Simulation summary

amorphous Ga-Zn-O with Ga:Zn = 1:2, Ga atom (bonded to 4 O; to 5 O without the defect; 2.50 Å from the defect) at an O vacancy holding one H (charge +1; as H on metal; the missing O was bonded to 3 Ga; nearest metals Ga at 1.8 Å, Ga at 1.9 Å, Ga at 2.5 Å, Zn at 3.4 Å and Zn at 3.6 Å) by HSE06 on r²SCAN geometries (remark: such values missed their lab check; a learned potential made the glass; includes a lasting rearrangement of the glass; the sign means little, as η is near 1) -> quadrupole coupling C_Q of ⁷¹Ga -20.9 MHz
bare NiSi(010), in the setting Pnma, whose b is the shortest axis, C atom (bonded to H, 2 C and Ru, and to Ni of the surface) of intact adsorbed RuCp2, coverage 0.89 per nm² by RPBE ΔSCF on r²SCAN+rVV10 geometries (remark: not checked against measurements; the thin slab distorts; the surface is metastable, as it has a lower form; partly dissociated, with a bond stretched by over 18%) -> core-level C 1s binding-energy shift (relative to C bonded to H, 2 C and Ru in gaseous RuCp2, after adding the adsorbate-free surface's work function) -0.81 eV
ZrO₂ + 6.25 at.% Sr (cation basis), orthorhombic Pbca, antipolar, with 3.12% of O sites empty to balance the dopant charge, in-plane lattice fixed to the polar phase's (001) plane at 0% biaxial strain, most stable orientation of this phase, one Zr₃₀Sr₂O₆₂ special quasirandom structure by DFT (LDA) (remark: not checked against measurements) -> energy relative to the polar Pca21 film -22.7 meV per formula unit
cubic La₂O₃ (Ia3̄), C_La, 24d site, 6-fold O coordination, mean distance 2.45 Å by DFT (r2SCAN) -> distance from the C atom to its nearest neighbour, O (charge +1) 1.29 Å, displacement of the C atom from the lattice site (charge +1) 1.57 Å, distance from the C atom to its nearest neighbour, O (charge -1) 1.30 Å, displacement of the C atom from the lattice site (charge -1) 1.88 Å
Nb diffusion within the Σ5 symmetric tilt grain boundary with (210) boundary plane and [001] tilt axis in fcc Ir by DFT (r2SCAN) (remark: this method missed its lab check) -> energy of the substitutional Nb above the most stable state of Nb there 0.00 eV, energy of the pair of substitutional Nb and a vacancy on Ir sites above the most stable state of Nb there 1.06 eV, energy of the Nb interstitial or interstitialcy above the most stable state of Nb there 1.67 eV
oxygen vacancy near the Al₂O₃/In₀.₅Ga₀.₅As(110) interface, 2.5 Å into the amorphous Al2O3 from interface 2, the lower (110) face of In0.5Ga0.5As against Al2O3, at a site bonded to 3 Al, Fermi level at the VBM of In0.5Ga0.5As, against O2 molecules by hybrid DFT (HSE06) (remark: one site in one model; includes a wider rearrangement of the stack; not converged with the cell's size; a lower structure may be missing; not checked against measurements) -> formation energy (charge +2) 4.99 eV
otherwise H-covered Si(110), band of the bend of SiH bonded to three Si (4 modes per cell) beside the reacting site before the step SiH3Cl(g) → SiH3* + Cl* (at two bonded surface atoms (bare Si and bare Si)), 1.3 nm² cell by r²SCAN+rVV10 -> harmonic wavenumber (intensity-weighted mean) 631 cm-1, harmonic wavenumber with D in place of H 471 cm-1
amorphous In-Ga-Zn oxide (In:Ga:Zn = 10:1:1), O atom (bonded to 2 In and 1 Ga at 1.91 to 2.25 Å), defect-free, quenched sample 6 by HSE06 on r²SCAN geometries (remark: such values missed their lab check; a learned potential made the glass) -> quadrupole coupling C_Q of ¹⁷O 5.03 MHz